rev-vdW-DF2 run on WMo3O12 in Amm2, 2D sheet, 1 layer (remark: doubtful) finished: ionization potential = 8.26 eV
PBE+D3(BJ) run on TaS2 in R-3m, sheet, 2 layers finished: mean distance to the closest neighbouring atom = 2.469 angstrom, height difference Δz between the highest and lowest atoms = 9.049 angstrom, mean layer spacing = 5.954 angstrom